First-principles data

Calculations on BaTiO3 (Amm2) (+1.5% shear strain between [001] and [010]) with PBEsol yield a theoretical smallest direct gap of 2.426 eV. Measurements on unstrained BaTiO3 (tetragonal, P4mm) find a smallest direct gap of 3.13 eV (single crystal, 298 K, from k^2 extrapolation, optical absorption edge).